DFT results

ZrBaSe3 in Pnma, No. 62, temperature: 300 | Boltzmann equation in PET-MAD, on a structure that the potential relaxed and DFT didn't | fractional contribution of the wave-like channel to κ_ph at T = 300 K from the BTE using a machine-learning potential (MLP): 26 % | proportion of heat-carrying phonon scattering due to 4-phonon interactions at 300 K (Peierls-Boltzmann equation, machine-learning force field): 9 % | Λ_50 at 300 K (phonon BTE, MLIP): 3.4 nm
Ba2TiO4 in P21/c, temperature: 300 | Boltzmann equation in PET-MAD, on a structure that the potential relaxed and DFT didn't | fractional contribution of the wave-like channel to κ_ph at T = 300 K from the BTE using a machine-learning potential (MLP): 33 % | proportion of heat-carrying phonon scattering due to 4-phonon interactions at 300 K (Peierls-Boltzmann equation, machine-learning force field): 13 % | Λ_50 at 300 K (phonon BTE, MLIP): 8.1 nm
Sr2Ge in Fm-3m, temperature: 300 | Boltzmann equation in PET-MAD, on a structure that the potential relaxed and DFT didn't | fractional contribution of the wave-like channel to κ_ph at T = 300 K from the BTE using a machine-learning potential (MLP): 3 % | proportion of heat-carrying phonon scattering due to 4-phonon interactions at 300 K (Peierls-Boltzmann equation, machine-learning force field): 8 % | Λ_50 at 300 K (phonon BTE, MLIP): 28.9 nm
PbSeO4 in I41/a, No. 88, temperature: 300 | Boltzmann equation in PET-MAD, on a structure that the potential relaxed and DFT didn't | fractional contribution of the wave-like channel to κ_ph at T = 300 K from the BTE using a machine-learning potential (MLP): 17 % | proportion of heat-carrying phonon scattering due to 4-phonon interactions at 300 K (Peierls-Boltzmann equation, machine-learning force field): 12 % | Λ_50 at 300 K (phonon BTE, MLIP): 6.2 nm
Cs2GeSbAs in C2/m, temperature: 300 | Boltzmann equation in PET-OMAD, on a structure that the potential relaxed and DFT didn't | fractional contribution of the wave-like channel to κ_ph at T = 300 K from the BTE using a machine-learning potential (MLP): 19 % | proportion of heat-carrying phonon scattering due to 4-phonon interactions at 300 K (Peierls-Boltzmann equation, machine-learning force field): 19 % | Λ_50 at 300 K (phonon BTE, MLIP): 8.3 nm
GaInBaP2 in P-6m2, No. 187, temperature: 300 | Boltzmann equation in PET-MAD, on a structure that the potential relaxed and DFT didn't | fractional contribution of the wave-like channel to κ_ph at T = 300 K from the BTE using a machine-learning potential (MLP): 2 % | proportion of heat-carrying phonon scattering due to 4-phonon interactions at 300 K (Peierls-Boltzmann equation, machine-learning force field): 7 % | Λ_50 at 300 K (phonon BTE, MLIP): 44.1 nm
RbSrSb in P63/mmc, temperature: 300 | Boltzmann equation in PET-MAD, on a structure that the potential relaxed and DFT didn't | fractional contribution of the wave-like channel to κ_ph at T = 300 K from the BTE using a machine-learning potential (MLP): 8 % | proportion of heat-carrying phonon scattering due to 4-phonon interactions at 300 K (Peierls-Boltzmann equation, machine-learning force field): 16 % | Λ_50 at 300 K (phonon BTE, MLIP): 13.3 nm
CoNi2CsO6 in P-31m, No. 162, temperature: 300 | Boltzmann equation in PET-MAD, on a structure that the potential relaxed and DFT didn't | fractional contribution of the wave-like channel to κ_ph at T = 300 K from the BTE using a machine-learning potential (MLP): 2 % | proportion of heat-carrying phonon scattering due to 4-phonon interactions at 300 K (Peierls-Boltzmann equation, machine-learning force field): 4 % | Λ_50 at 300 K (phonon BTE, MLIP): 48.0 nm
CaBa3B8S16 in P422, No. 89, temperature: 300 | Boltzmann equation in PET-MAD, on a structure that the potential relaxed and DFT didn't | fractional contribution of the wave-like channel to κ_ph at T = 300 K from the BTE using a machine-learning potential (MLP): 7 % | proportion of heat-carrying phonon scattering due to 4-phonon interactions at 300 K (Peierls-Boltzmann equation, machine-learning force field): 6 % | Λ_50 at 300 K (phonon BTE, MLIP): 11.2 nm
Na2SiAs2 in Ibam, No. 72, temperature: 300 | Boltzmann equation in PET-OMAD, on a structure that the potential relaxed and DFT didn't | fractional contribution of the wave-like channel to κ_ph at T = 300 K from the BTE using a machine-learning potential (MLP): 16 % | proportion of heat-carrying phonon scattering due to 4-phonon interactions at 300 K (Peierls-Boltzmann equation, machine-learning force field): 21 % | Λ_50 at 300 K (phonon BTE, MLIP): 9.9 nm
SnK in C2/c, No. 15, temperature: 300 | Boltzmann equation in PET-MAD, on a structure that the potential relaxed and DFT didn't | fractional contribution of the wave-like channel to κ_ph at T = 300 K from the BTE using a machine-learning potential (MLP): 26 % | proportion of heat-carrying phonon scattering due to 4-phonon interactions at 300 K (Peierls-Boltzmann equation, machine-learning force field): 15 % | Λ_50 at 300 K (phonon BTE, MLIP): 12.2 nm
In2Ba3P4 in C2/c, No. 15, temperature: 300 | Boltzmann equation in PET-MAD, on a structure that the potential relaxed and DFT didn't | fractional contribution of the wave-like channel to κ_ph at T = 300 K from the BTE using a machine-learning potential (MLP): 9 % | proportion of heat-carrying phonon scattering due to 4-phonon interactions at 300 K (Peierls-Boltzmann equation, machine-learning force field): 8 % | Λ_50 at 300 K (phonon BTE, MLIP): 31.8 nm
CuLa2RbTe4 in Cmcm, No. 63, temperature: 300 | Boltzmann equation in PET-MAD, on a structure that the potential relaxed and DFT didn't | fractional contribution of the wave-like channel to κ_ph at T = 300 K from the BTE using a machine-learning potential (MLP): 13 % | proportion of heat-carrying phonon scattering due to 4-phonon interactions at 300 K (Peierls-Boltzmann equation, machine-learning force field): 15 % | Λ_50 at 300 K (phonon BTE, MLIP): 13.8 nm
CuReN2 in P63/mmc, temperature: 300 | Boltzmann equation in PET-MAD, on a structure that the potential relaxed and DFT didn't | fractional contribution of the wave-like channel to κ_ph at T = 300 K from the BTE using a machine-learning potential (MLP): 0.0 % | proportion of heat-carrying phonon scattering due to 4-phonon interactions at 300 K (Peierls-Boltzmann equation, machine-learning force field): 10 % | Λ_50 at 300 K (phonon BTE, MLIP): 218.1 nm
ZrGa5Sm3O14 in P3, No. 143, temperature: 300 | Boltzmann equation in PET-OMat, on a structure that the potential relaxed and DFT didn't | fractional contribution of the wave-like channel to κ_ph at T = 300 K from the BTE using a machine-learning potential (MLP): 47 % | proportion of heat-carrying phonon scattering due to 4-phonon interactions at 300 K (Peierls-Boltzmann equation, machine-learning force field): 6 % | Λ_50 at 300 K (phonon BTE, MLIP): 3.1 nm | lattice contribution to the a-axis thermal conductivity at 300 K (MLFF + BTE): 1.00 W m⁻¹ K⁻¹ | lattice thermal conductivity along the b axis at 300 K from the Boltzmann transport equation with a machine-learning potential: 1.00 W m⁻¹ K⁻¹ | κ_L along c at 300 K (MLIP-BTE): 1.39 W m⁻¹ K⁻¹
Sc2CaS4 in C2/m, No. 12, temperature: 300 | Boltzmann equation in PET-MAD, on a structure that the potential relaxed and DFT didn't | fractional contribution of the wave-like channel to κ_ph at T = 300 K from the BTE using a machine-learning potential (MLP): 3 % | proportion of heat-carrying phonon scattering due to 4-phonon interactions at 300 K (Peierls-Boltzmann equation, machine-learning force field): 5 % | Λ_50 at 300 K (phonon BTE, MLIP): 23.7 nm
Ba2ZnP2 in Ibam, temperature: 300 | Boltzmann equation in PET-MAD, on a structure that the potential relaxed and DFT didn't | fractional contribution of the wave-like channel to κ_ph at T = 300 K from the BTE using a machine-learning potential (MLP): 6 % | proportion of heat-carrying phonon scattering due to 4-phonon interactions at 300 K (Peierls-Boltzmann equation, machine-learning force field): 6 % | Λ_50 at 300 K (phonon BTE, MLIP): 26.6 nm
RhBiO3 in Cmcm, No. 63, temperature: 300 | Boltzmann equation in PET-MAD, on a structure that the potential relaxed and DFT didn't | fractional contribution of the wave-like channel to κ_ph at T = 300 K from the BTE using a machine-learning potential (MLP): 1 % | proportion of heat-carrying phonon scattering due to 4-phonon interactions at 300 K (Peierls-Boltzmann equation, machine-learning force field): 7 % | Λ_50 at 300 K (phonon BTE, MLIP): 31.1 nm
Au2CdO4 in I41/a, No. 88, temperature: 300 | Boltzmann equation in PET-MAD, on a structure that the potential relaxed and DFT didn't | fractional contribution of the wave-like channel to κ_ph at T = 300 K from the BTE using a machine-learning potential (MLP): 4 % | proportion of heat-carrying phonon scattering due to 4-phonon interactions at 300 K (Peierls-Boltzmann equation, machine-learning force field): 13 % | Λ_50 at 300 K (phonon BTE, MLIP): 28.2 nm
Pt2KS3 in R-3m, No. 166, temperature: 300 | Boltzmann equation in PET-MAD, on a structure that the potential relaxed and DFT didn't | fractional contribution of the wave-like channel to κ_ph at T = 300 K from the BTE using a machine-learning potential (MLP): 4 % | proportion of heat-carrying phonon scattering due to 4-phonon interactions at 300 K (Peierls-Boltzmann equation, machine-learning force field): 7 % | Λ_50 at 300 K (phonon BTE, MLIP): 35.3 nm
AgLa2PaO6 in P63/mmc, temperature: 300 | Boltzmann equation in PET-MAD, on a structure that the potential relaxed and DFT didn't | fractional contribution of the wave-like channel to κ_ph at T = 300 K from the BTE using a machine-learning potential (MLP): 5 % | proportion of heat-carrying phonon scattering due to 4-phonon interactions at 300 K (Peierls-Boltzmann equation, machine-learning force field): 7 % | Λ_50 at 300 K (phonon BTE, MLIP): 47.8 nm
Tl6UO12 in R-3, temperature: 300 | Boltzmann equation in PET-OMat, on a structure that the potential relaxed and DFT didn't | fractional contribution of the wave-like channel to κ_ph at T = 300 K from the BTE using a machine-learning potential (MLP): 37 % | proportion of heat-carrying phonon scattering due to 4-phonon interactions at 300 K (Peierls-Boltzmann equation, machine-learning force field): 9 % | Λ_50 at 300 K (phonon BTE, MLIP): 8.4 nm
KRb2SbO3 in P213, No. 198, temperature: 300 | Boltzmann equation in PET-MAD, on a structure that the potential relaxed and DFT didn't | fractional contribution of the wave-like channel to κ_ph at T = 300 K from the BTE using a machine-learning potential (MLP): 38 % | proportion of heat-carrying phonon scattering due to 4-phonon interactions at 300 K (Peierls-Boltzmann equation, machine-learning force field): 21 % | Λ_50 at 300 K (phonon BTE, MLIP): 8.3 nm
KSbTeO6 in P312, temperature: 300 | Boltzmann equation in PET-MAD, on a structure that the potential relaxed and DFT didn't | fractional contribution of the wave-like channel to κ_ph at T = 300 K from the BTE using a machine-learning potential (MLP): 2 % | proportion of heat-carrying phonon scattering due to 4-phonon interactions at 300 K (Peierls-Boltzmann equation, machine-learning force field): 6 % | Λ_50 at 300 K (phonon BTE, MLIP): 31.9 nm